Simulation summary

| formula | symmetry | case | method | remark | result |
|---|---|---|---|---|---|
| AgInSn | R-3m | on the lattice of AgAuSn | PBEsol | - | c-axis resistivity scaling figure of merit (ρ_0λ) 9.824 10⁻¹⁶ Ω m² |
| Hg₅Sn₃Se₈ | #166 | - | PET-OMat-S (machine-learned potential) | - | formation energy -0.21 eV/atom |
| V₅Ir | #65 | - | r²SCAN | - | EPC constant λ 0.337; electron mean free path at 300 K 7.254 nm |
| Be₂SSe | #122 | 15 GPa | PBEsol | without LO-TO splitting | highest phonon wavenumber at q = 0 (without LO–TO splitting) 728 1/cm |